## amorphous HfO2 surface with an OH density of 6.7 nm⁻², reaction O-[C3H9Si]* + HfI4 → O-HfI3* + [C3H9Si]I at a full inhibitor layer of (dimethylamino)trimethylsilane (bound by SiMe3(NMe2) + H* → SiC3H9* + C2H7N; 2.5 per nm²), 1.19 nm² cell
r²SCAN+rVV10 results
remark: one patch of a glass that a learned potential made
transition-state Si–I distance (reacting atoms): 3.03 angstrom
transition-state Hf–O distance (reacting atoms): 1.98 angstrom
transition-state Si–O distance (reacting atoms): 2.18 angstrom
transition-state Hf–I distance (reacting atoms): 2.85 angstrom